Simulation summary

1. Au2In4Pb (space group I4mm, #107): DFT-PBEsol DOS within ~0.2 eV of EF 0.444 states/eV per atom
2. LaSeO (space group Cmce, #64): TASK (remark: doubtful) harmonic average of the effective mass of holes over crystal directions 0.583 m_0
3. Ca8Zn6CdGa (space group Cmmm): DFT (r2SCAN) DOS within ~0.4 eV of EF 0.601 states/eV per atom
4. HgMgSeTe (space group Pmn21): MGGAC calculated bandgap energy 1.48 eV